Calculated properties

crystal, space group, system, method, remark, result
a-SiO2 slab with 4.1 surface OH per nm², -, "reaction CHO2* + H2O → HCOOH + OH* at a full inhibitor layer of HCOOH (bound by HCOOH + OH* → CHO2* + H2O; 4.1 per nm²), 1.45 nm² cell, gas at 10 Pa", transition-state theory on r2SCAN+rVV10, this method missed its lab check on layers' densities and losses; one patch of a glass that a learned potential made; the loss may only thin the layer; the reference surface relaxed to a lower form; the slab has a lower form, "log10 of the net rate per site in s⁻¹ at 150 °C, for this reaction in the absence of competing ones 2.9; log10 of the net rate per site in s⁻¹ at 250 °C, for this reaction in the absence of competing ones 2.4; log10 of the net rate per site in s⁻¹ at 350 °C, for this reaction in the absence of competing ones 2.0; log10 of the net rate per site in s⁻¹ at 450 °C, for this reaction in the absence of competing ones 1.7"
monoclinic InGaZnO4 (indium gallium zinc oxide), P2/m, "V_In–Si_Ga pair, Ga and Zn ordered in rows, charge -1, spin 1/2, on the In site with 6 O at a mean 2.19 Å, about C1 symmetry, nucleus: In with 6 O at 2.14 to 2.24 Å, 5.06 Å from the atom with the most spin", HSE, -, ¹¹⁵In nuclear quadrupole coupling constant 164 MHz; ηQ 0.76; atomic spin population (Voronoi partitioning) 0.000 electrons
monoclinic hafnium dioxide, P21/c, "V_O–F_O pair, charge -2, spin 1/2, on the O site with 4 Hf at a mean 2.20 Å and the O site with 3 Hf at a mean 2.08 Å, about C1 symmetry, nucleus: O with 4 Hf at 2.08 to 2.26 Å, 2.13 Å from the atom with the most spin", HSE, -, "¹⁷O isotropic hyperfine coupling constant -6.31 MHz; axial component of the ¹⁷O hyperfine tensor, (A∥ − A_iso)/2 -5.49 MHz; nuclear quadrupole coupling constant of ¹⁷O -0.97 MHz; ηQ 0.34; atomic spin population (Voronoi partitioning) 0.074 electrons; Ns↑ − Ns↓ in the atom's PAW sphere 0.001 electrons"
β-Si3N4(0001) with 6.0 NH2 and 6.0 NH per nm², -, "N atom (in Cl2H2HfN; bonded to 2 H and Hf; accepting an H bond from N) of the adsorbed product of the step N-HfCl3* + NH3 → N-HfCl2(NH2)* + HCl (earlier: HfCl4 binds at N-H and loses Cl as HCl), coverage 0.67 per nm²", HSE06 ΔSCF on r2SCAN+rVV10 geometries, not checked against measurements; the product may have lower forms, N 1s chemical shift referenced to the nitrogen atom bonded to 3 H in the free NH3 molecule -4.36 eV